Calculations on CsRbK2Au2Sb2 (Pm) with N12-SX (remark: doubtful: it includes the strain energy of another functional's geometry) yield an energy of mixing from RbKAuSb and CsKAuSb in the Ama2 structure of -0.113 meV/atom.